LDA run on Cu2InGaSe2S2 (space group Fmm2) finished: formation energy from the elements = -0.50 eV atom⁻¹
PBEsol run on KRbTl2O2 (space group Cm) finished: formation energy from the elements = -0.97 eV atom⁻¹
r2SCAN+rVV10 run on ruthenium monoboride (space group Immm, No. 71) (remark: doubtful: it includes the strain energy of another functional's geometry) finished: formation energy from the elements = -0.35 eV atom⁻¹
PBEsol run on In2Ga2BAs5 (space group I-4m2) finished: formation energy from the elements = -0.04 eV atom⁻¹
LDA run on La2SeF2Cl2 (space group R-3m, No. 166) finished: formation energy from the elements = -3.19 eV atom⁻¹
PET-OMat-S (machine-learned potential) run on Al3P2As (space group C222, No. 21) finished: formation energy from the elements = -0.57 eV atom⁻¹
PET-MAD-S 1.6 (machine-learned potential) run on Y2NBi (space group P4/nmm, No. 129) finished: formation energy from the elements = -1.53 eV atom⁻¹
r2SCAN run on Zr6AlC (space group R-3, No. 148) finished: formation energy from the elements = -0.34 eV atom⁻¹
HSE06 run on CuAg7P4 (space group P-43m) finished: formation energy from the elements = 0.19 eV atom⁻¹
r2SCAN run on MgY3N (space group Pm-3m, No. 221) finished: formation energy from the elements = -0.85 eV atom⁻¹
LAK run on RbInS2 (space group R-3m, No. 166) finished: formation energy from the elements = -1.19 eV atom⁻¹
LAK run on SrHg2In2 (space group I4/mmm, No. 139) (remark: doubtful: it includes the strain energy of another functional's geometry) finished: formation energy from the elements = -0.15 eV atom⁻¹
PBEsol run on CdAg2VS4 (space group I-4) finished: formation energy from the elements = -0.45 eV atom⁻¹
r2SCAN+D4 run on Cu2Al2SeSTe2 (space group C2) (remark: doubtful: it includes the strain energy of another functional's geometry) finished: formation energy from the elements = -0.60 eV atom⁻¹
PET-MAD-S 1.6 (machine-learned potential) run on HgTlGaSnBr4 (space group Cm, No. 8) finished: formation energy from the elements = -0.77 eV atom⁻¹
optB86b-vdW run on Hf2TiRh9 (space group P-3m1, No. 164) (remark: doubtful: it includes the strain energy of another functional's geometry) finished: formation energy from the elements = -0.71 eV atom⁻¹